First-principles data

ZnNi$_{9}$O$_{10}$ (P-1, No. 2) | DFT-HSE06 | largest atomic moment 1.69 μB | magnetisation 0.13 T | lead of parallel spins over the best other order -94 meV per magnetic atom
CaAl (Pnma, No. 62) | DFT-r2SCAN | formation energy -0.25 eV/atom
Li$_{2}$HfN$_{2}$ (R-3m, No. 166) | DFT-r2SCAN | density 7.28 g/cm³ | cohesive energy 5.14 eV/atom
ordered Ga$_{0.5}$Al$_{1.5}$O$_{3}$ (R3, No. 146) | DFT-r2SCAN | density 4.67 g/cm³ | energy above competing phases 10 meV/atom | cohesive energy 6.05 eV/atom
Cs$_{2}$PbHf$_{2}$O$_{6}$ (R3, No. 146) | DFT-r2SCAN | volume 19.5 Å³/atom
Cr$_{3}$GeC$_{6}$Te$_{2}$ (P-6m2, No. 187) | DFT-r2SCAN (remark: the magnetic order is undecided) | largest atomic moment 3.47 μB | magnetisation 0.25 T | size of the spin polarisation at Fermi level 62 % | lead of parallel spins over the best other order -114.9 meV per magnetic atom
Fe$_{12}$(BO$_{3}$)(CO$_{3}$)$_{11}$ (P1, No. 1) | r2SCAN+U | volume 9.8 Å³/atom
Ba3Sc2Te2O12 (Pn-3m) | DFT-r2SCAN | formation energy -2.61 eV/atom
Ca$_{3}$Pb$_{6}$Sb$_{6}$H (Cm, No. 8), no spin | DFT-r2SCAN | density 6.83 g/cm³ | cohesive energy 2.95 eV/atom | states at Fermi level 0.233 per eV per atom
Ti$_{18}$Al$_{5}$Sb$_{6}$N$_{9}$ (Cm, No. 8) | DFT-r2SCAN | density 5.36 g/cm³ | energy above competing phases 94 meV/atom | cohesive energy 5.36 eV/atom | states at Fermi level 0.45 per eV per atom
CsPt4Ge3 (P4/mmm), (001) surface | r2SCAN+rVV10 | surface energy 0.46 J/m2
Nb15O37 (C2) | DFT-r2SCAN | volume 13.8 Å³/atom
Ba$_{3}$Cu$_{2}$ScInO$_{5}$Te$_{2}$ (Cmmm, No. 65), (010) surface plane | DFT-r2SCAN (remark: may be polar) | surface energy 1.13 J/m2
hexagonal perovskite Ba$_{5}$Ta$_{4}$O$_{15}$, (0001) surface plane, slab: large | the study of adsorption in HSE06+D4 (starting from r2SCAN's structures) (remark: at this coverage) | adsorption energy of OH by HSE06+D4 2.80 eV
Mg$_{4}$ThN$_{4}$ (I4/m, No. 87) | DFT-HSE06 | calculated band gap 1.93 eV
KYZn$_{4}$P$_{4}$ (P-3m1, No. 164) | DFT-HSE06 | calculated band gap 0.78 eV
Tb$_{3}$Al$_{2}$ (P4$_{2}$/mnm, No. 136) | DFT-r2SCAN (remark: 4f moments left out) | largest atomic moment 0.10 μB | magnetisation 0.00 T | size of the spin polarisation at Fermi level 0.00 % | lead of parallel spins over the best other order -43 meV per magnetic atom
VFeCuB$_{6}$ (P6$_{3}$/mmc, No. 194) | DFT-r2SCAN | density 5.39 g/cm³ | cohesive energy 5.70 eV/atom | states at Fermi level 0.327 per eV per atom
LaNi$_{4}$Si (Cmmm, No. 65), (221) surface plane, no spin | DFT-r2SCAN | surface energy 1.72 J/m2
MgTi2CON (P4/nmm) | DFT-r2SCAN | volume 9.7 Å³/atom
SrTh$_{2}$SnBiSb (P3m1, No. 156) | r2SCAN+rVV10 | density 7.99 g/cm³ | energy above competing phases 28 meV/atom | cohesive energy 4.86 eV/atom | states at Fermi level 0.12 per eV per atom
Hf$_{2}$MnAl$_{3}$ (R-3m, No. 166) | DFT-r2SCAN | density 8.06 g/cm³ | energy above competing phases 8 meV/atom | cohesive energy 4.94 eV/atom | states at Fermi level 0.67 per eV per atom
B2 ScCd (Pm-3m, No. 221) | DFT-r2SCAN | net magnetic moment 0.00 μB/atom
As$_{2}$O$_{5}$ (Pnma, No. 62), (011) surface plane | r2SCAN+rVV10 | ionization energy 9.49 eV